Calculations on Ga₃Al₂PAs₄ (R3m, No. 160) with LDA yield a modulus of rigidity (Hill average) of 46.27 GPa, a Young's modulus E in the Hill approximation of 115.6 GPa, a c11 of 147.2 GPa and a c12 of 46.49 GPa.

With SevenNet-l3i5 (machine-learned potential), we obtain for Fe₃C₂ (I4/mmm, No. 139) (remark: doubtful: it relaxed to a cell whose proportions differ from the given one's by over 8%) a modulus of rigidity (Hill average) of 45.66 GPa, a Young's modulus E in the Hill approximation of 131.1 GPa, a c11 of 436.9 GPa, a c12 of 255.6 GPa, a c13 of 265.5 GPa and a c33 of 621.6 GPa.

Calculations on HfZr2WO8 (P-4m2) with PET-OMat-S (machine-learned potential) yield a modulus of rigidity (Hill average) of 94.17 GPa, a Young's modulus E in the Hill approximation of 241.8 GPa, a c11 of 377.8 GPa, a c12 of 211.5 GPa, a c13 of 62.16 GPa and a c33 of 302.4 GPa.

With PET-MAD-S 1.6 (machine-learned potential), we obtain for TiWC (P3m1, No. 156) a modulus of rigidity (Hill average) of 102.6 GPa, a Young's modulus E in the Hill approximation of 269.6 GPa, a c11 of 435.3 GPa, a c12 of 134.5 GPa, a c13 of 151.4 GPa and a c33 of 429.6 GPa.

With MACE-MPA-0 (machine-learned potential), we obtain for Zr3SnSi4S2O14 (Pm) a modulus of rigidity (Hill average) of 47.85 GPa, a Young's modulus E in the Hill approximation of 125.3 GPa, a highest Γ-point phonon frequency of the simulation cell of 966.3 cm-1, an enthalpy of mixing ΔH_mix from the Cm end members Zr₂Si₂SO₇ and Sn₂Si₂SO₇ of -3.647 meV atom⁻¹, a ν_VRH of 0.310 and a speed of sound (longitudinal, polycrystalline) of 6.399 km s⁻¹.

With PBE+D3(BJ), we obtain for SnS2 (Fd-3m) a modulus of rigidity (Hill average) of 27.93 GPa, a Young's modulus E in the Hill approximation of 68.44 GPa, a c11 of 66.89 GPa, a c12 of 28.80 GPa, a c44 of 36.10 GPa and a ν_VRH of 0.225.

Calculations on Sc₂InGaAl₄O₁₂ (P1, No. 1) with MACE-MPA-0 (machine-learned potential) yield a modulus of rigidity (Hill average) of 75.45 GPa, a Young's modulus E in the Hill approximation of 194.8 GPa, a highest Γ-point phonon frequency of the simulation cell of 743.6 cm-1, an enthalpy of mixing ΔH_mix from the Cm end members ScGaAl₂O₆ and ScInAl₂O₆ of 0.917 meV atom⁻¹, a ν_VRH of 0.291 and a speed of sound (longitudinal, polycrystalline) of 7.830 km s⁻¹.

Calculations on Sn₂CGe (R3m, No. 160) with PET-OMat-S (machine-learned potential) yield a modulus of rigidity (Hill average) of 29.66 GPa, a Young's modulus E in the Hill approximation of 76.68 GPa, a c11 of 95.62 GPa, a c12 of 42.10 GPa, a c13 of 39.53 GPa and a c33 of 124.3 GPa.

Calculations on Sc₃InGa₂N₆ (C2/m, No. 12) with PET-OMAD-S (machine-learned potential) yield a modulus of rigidity (Hill average) of 97.45 GPa, a Young's modulus E in the Hill approximation of 250.0 GPa, a highest Γ-point phonon frequency of the simulation cell of 631.0 cm-1, an enthalpy of mixing ΔH_mix from the R3̄m end members ScInN₂ and ScGaN₂ of 21.35 meV atom⁻¹, a ν_VRH of 0.283 and a speed of sound (longitudinal, polycrystalline) of 7.294 km s⁻¹.

With PET-OMat-S (machine-learned potential), we obtain for Nb5TeSeS2 (Cm) a modulus of rigidity (Hill average) of 61.88 GPa, a Young's modulus E in the Hill approximation of 156.4 GPa, a highest Γ-point phonon frequency of the simulation cell of 347.6 cm-1, an enthalpy of mixing ΔH_mix from the C2/m end members Nb₅Se₂S₂ and Nb₅Te₂S₂ of 5.984 meV atom⁻¹, a ν_VRH of 0.264 and a speed of sound (longitudinal, polycrystalline) of 5.177 km s⁻¹.

With PET-MAD-S 1.6 (machine-learned potential), we obtain for ordered KCl₀.₆Br₀.₄ (C2/m, No. 12) a modulus of rigidity (Hill average) of 10.51 GPa, a Young's modulus E in the Hill approximation of 26.12 GPa, a ν_VRH of 0.243, a speed of sound (longitudinal, polycrystalline) of 3.652 km s⁻¹, a polycrystalline shear wave velocity of 2.128 km s⁻¹ and an elastic Debye temperature θD of 219.0 K.

Calculations on Sn₃S₅Se (P3m1, No. 156) with PBE+D3(BJ) yield a modulus of rigidity (Hill average) of 22.51 GPa, a Young's modulus E in the Hill approximation of 55.68 GPa, a c11 of 121.8 GPa and a c12 of 32.29 GPa.

With PET-OMAD-S (machine-learned potential), we obtain for TiTaGe₂Si₂ (C2, No. 5) a modulus of rigidity (Hill average) of 107.2 GPa and a Young's modulus E in the Hill approximation of 259.3 GPa.

Calculations on normal spinel Zn2SnO4 (Fd-3m) with GGA-PBE yield a modulus of rigidity (Hill average) of 46.92 GPa, a Young's modulus E in the Hill approximation of 127.4 GPa, a c11 of 181.8 GPa, a c12 of 133.6 GPa, a c44 of 73.09 GPa and a ν_VRH of 0.358.

Calculations on CoAg (P6̄m2, No. 187) with SevenNet-l3i5 (machine-learned potential) yield a modulus of rigidity (Hill average) of 44.28 GPa, a Young's modulus E in the Hill approximation of 119.8 GPa, a c11 of 225.3 GPa, a c12 of 144.0 GPa, a c13 of 71.09 GPa and a c33 of 213.9 GPa.

With SevenNet-l3i5 (machine-learned potential), we obtain for IrCo₂Pt (I4̄m2, No. 119) a modulus of rigidity (Hill average) of 80.93 GPa, a Young's modulus E in the Hill approximation of 220.7 GPa, a c11 of 306.6 GPa, a c12 of 273.2 GPa, a c13 of 222.1 GPa and a c33 of 382.4 GPa.

Calculations on Ti₂SiTe₆ (C2/m, No. 12) with PET-OMat-S (machine-learned potential) yield a modulus of rigidity (Hill average) of 11.36 GPa and a Young's modulus E in the Hill approximation of 28.50 GPa.

Calculations on rock-salt SnP with PET-OMAD-S (machine-learned potential) yield a modulus of rigidity (Hill average) of 43.33 GPa, a Young's modulus E in the Hill approximation of 109.7 GPa, a c11 of 175.2 GPa, a c12 of 29.45 GPa, a c44 of 30.16 GPa and a ν_VRH of 0.266.

With PET-OMAD-S (machine-learned potential), we obtain for Hf₅ZrN₆ (C2/m, No. 12) a modulus of rigidity (Hill average) of 153.2 GPa, a Young's modulus E in the Hill approximation of 384.4 GPa and a ν_VRH of 0.255.

Calculations on ordered Sb₂Se₀.₅Te₂.₅ (C2/m, No. 12) with LDA yield a modulus of rigidity (Hill average) of 26.71 GPa, a Young's modulus E in the Hill approximation of 66.55 GPa, a ν_VRH of 0.246, a speed of sound (longitudinal, polycrystalline) of 3.450 km s⁻¹, a polycrystalline shear wave velocity of 2.003 km s⁻¹ and an elastic Debye temperature θD of 212.9 K.

Calculations on Hg₃ZnSe₂S₂ (Pm, No. 6) with GGA-PBEsol (remark: doubtful) yield a modulus of rigidity (Hill average) of 17.37 GPa, a Young's modulus E in the Hill approximation of 47.42 GPa, a ν_VRH of 0.365, a speed of sound (longitudinal, polycrystalline) of 3.359 km s⁻¹, a polycrystalline shear wave velocity of 1.549 km s⁻¹ and an elastic Debye temperature θD of 176.5 K.

Calculations on CdHgSeTe (R3m, No. 160) with PET-OMat-S (machine-learned potential) yield a modulus of rigidity (Hill average) of 12.83 GPa, a Young's modulus E in the Hill approximation of 34.54 GPa, a ν_VRH of 0.346, a speed of sound (longitudinal, polycrystalline) of 2.912 km s⁻¹, a polycrystalline shear wave velocity of 1.413 km s⁻¹ and an elastic Debye temperature θD of 146.5 K.

With PET-OMAD-S+D3(BJ) (machine-learned potential), we obtain for Mo₄S₄Se₃Te (Pm, No. 6) a modulus of rigidity (Hill average) of 47.13 GPa, a Young's modulus E in the Hill approximation of 116.9 GPa and a ν_VRH of 0.240.

With MACE-MPA-0+D3(BJ) (machine-learned potential), we obtain for MgCdAlGa₃O₈ (R3m, No. 160) a modulus of rigidity (Hill average) of 65.30 GPa, a Young's modulus E in the Hill approximation of 173.3 GPa, a highest Γ-point phonon frequency of the simulation cell of 739.5 cm-1 and an enthalpy of mixing ΔH_mix from the F4̄3m end members MgCdGa₄O₈ and MgCdAl₄O₈ of 4.103 meV atom⁻¹.

Calculations on Na₂SbNbO₆ (Fm3̄m, No. 225) with GGA-PBE yield a modulus of rigidity (Hill average) of 104.3 GPa, a Young's modulus E in the Hill approximation of 260.4 GPa, a c11 of 384.3 GPa, a c12 of 66.22 GPa, a c44 of 78.15 GPa and a highest Γ-point phonon frequency of the simulation cell of 887.2 cm-1.

With PET-MAD-S 1.6 (machine-learned potential), we obtain for PtAu (P4/mmm, No. 123) a modulus of rigidity (Hill average) of 36.32 GPa, a Young's modulus E in the Hill approximation of 101.8 GPa, a mixing enthalpy (reference states: Au and Pt, both in space group Fm3̄m) of 75.07 meV atom⁻¹, a ν_VRH of 0.401, a speed of sound (longitudinal, polycrystalline) of 3.338 km s⁻¹ and a polycrystalline shear wave velocity of 1.356 km s⁻¹.

Calculations on In₃Al₃AsPSb₄ (Cm, No. 8) with PET-OMat-S (machine-learned potential) yield a modulus of rigidity (Hill average) of 22.80 GPa, a Young's modulus E in the Hill approximation of 58.60 GPa, a highest Γ-point phonon frequency of the simulation cell of 331.4 cm-1 and an enthalpy of mixing ΔH_mix from the Cm end members In₃Al₃As₂Sb₄ and In₃Al₃P₂Sb₄ of 0.159 meV atom⁻¹.

Calculations on WMo₆ (C2/m, No. 12) with PET-OMAD-S (machine-learned potential) yield a modulus of rigidity (Hill average) of 96.27 GPa and a Young's modulus E in the Hill approximation of 257.6 GPa.

Calculations on ordered Sn₀.₂₅Si₀.₂₅Ge₀.₅ (Cm, No. 8) with r²SCAN yield a modulus of rigidity (Hill average) of 48.38 GPa, a Young's modulus E in the Hill approximation of 117.4 GPa, an enthalpy of mixing ΔH_mix from the P63mc end members SiGe and SnGe of 17.42 meV atom⁻¹, a ν_VRH of 0.213, a Vickers hardness predicted by an empirical model of 7.306 GPa and a speed of sound (longitudinal, polycrystalline) of 5.197 km s⁻¹.

Calculations on TaWO₄ (Cmmm, No. 65) with LDA yield a modulus of rigidity (Hill average) of 131.7 GPa, a Young's modulus E in the Hill approximation of 345.7 GPa and a ν_VRH of 0.313.

With LDA, we obtain for ordered Si₀.₂₅Ge₀.₇₅ (P4̄m2, No. 115) a modulus of rigidity (Hill average) of 58.85 GPa, a Young's modulus E in the Hill approximation of 141.6 GPa, a mixing enthalpy (reference states: Si and Ge, both in space group Fd3̄m) of 11.52 meV atom⁻¹, a ν_VRH of 0.203, a speed of sound (longitudinal, polycrystalline) of 5.724 km s⁻¹ and a polycrystalline shear wave velocity of 3.495 km s⁻¹.

With CHGNet 0.3.0 (machine-learned potential), we obtain for NaLiMg₂V₂O₈ (Amm2, No. 38) a modulus of rigidity (Hill average) of 24.78 GPa, a Young's modulus E in the Hill approximation of 66.71 GPa, a highest Γ-point phonon frequency of the simulation cell of 852.1 cm-1, an enthalpy of mixing ΔH_mix from the Cmcm end members LiMgVO₄ and NaMgVO₄ of 10.90 meV atom⁻¹, a ν_VRH of 0.346 and a speed of sound (longitudinal, polycrystalline) of 5.857 km s⁻¹.